Simulation summary

Crystal  Space group  System  Method  Remark  Formation energy [eV]
cubic CaCu₄In  F-43m  neutral missing Ca atom (VCa), 24-atom cell, from the pure elements  DFT (r2SCAN)  -  2.16
hexagonal Mg₃Pd  P6₃cm  neutral O interstitial defect (Oᵢ), 24-atom cell, Mg-rich  hybrid DFT (HSE06)  doubtful: it includes the strain energy of another functional's geometry  -3.55